First-principles data

Within DFT-r2SCAN, a substitutional carbon impurity at the oxygen site (C<sub>O</sub>) in ceria (CeO<sub>2</sub>) (dopant: C, 3.85%) is found to have a total spin magnetic moment of the cell of 2 μ_B and a maximum local spin moment of 1.182 μ_B.

Within EV93, a substitutional antimony impurity at the cadmium site (Sb<sub>Cd</sub>) (site 1 of 2) in Cd<sub>2</sub>Zn<sub>5</sub>S<sub>7</sub> (#8) (site fraction 1/4) is found to have a total spin magnetic moment of the cell of 1.018 μ_B and a maximum local spin moment of 0.303 μ_B.

Within BLYP, a substitutional boron impurity at the germanium site (B<sub>Ge</sub>) (site 2 of 2) in ordered Sn<sub>0.25</sub>Ge<sub>0.75</sub>O<sub>2</sub> (#5) (site fraction 1/6) is found to have a total spin magnetic moment of the cell of 1.001 μ_B and a maximum local spin moment of 0.343 μ_B.

A substitutional chromium impurity at the tin site (Cr<sub>Sn</sub>) in ilmenite CdSnO<sub>3</sub> (#148) (site fraction 1/8) was studied in SCAN, where its total spin magnetic moment of the cell equals 2 μ_B and its maximum local spin moment equals 2.134 μ_B.